[rev-vdW-DF2] α-cristobalite SiO2(101) with 4.9 single silanols per nm², band of the symmetric C-H stretch of CH3 bonded to O (2 modes per cell) at the reacting site after the step O-Hf(OMe)3* + H2O → O-Hf(OH)(OMe)2* + MeOH (earlier: Hf(OMe)4 monomer binds at O-H and loses OMe as MeOH), 1.6 nm² cell (remark: such values missed their lab check in r2SCAN+rVV10; the product may have lower forms): intensity-weighted average harmonic wavenumber = 2908 1/cm
[r2SCAN+rVV10] hydroxylated (-111) surface of monoclinic HfO2 with 2.3 terminal OH/nm² and 2.3 bridging OH/nm², band of the umbrella of CH3 bonded to Al (one mode per cell) at the reacting site after the step O-H* + AlMe3 → O-AlMe2* + CH4, cell area 1.3 nm² (remark: such values missed their lab check in r2SCAN+rVV10; the product may have lower forms): ν̃_harm = 1211 1/cm, harmonic band position after H → D exchange = 955 1/cm